Calculated properties

* Fe3CoPdNi (No. 8), (010) slab, d_slab = 3.6 Å: r2SCAN meta-GGA (remark: doubtful: it includes the strain energy of another functional's geometry) surface energy 2.24 J/m²
* SrCaOsH6 (No. 216), (110) slab, d_slab = 10.4 Å: DFT (PBEsol) electron affinity 1.96 eV
* Pb3Sn2SeTe4 (No. 107), (100) slab, d_slab = 8.9 Å: DFT (PBEsol) surface energy 0.30 J/m²
* 15R-SiC, As atom occupying a C lattice site (site 2 of 5), 1 of 20 replaced: SevenNet-0 (machine-learned potential) substitution energy 2.96 eV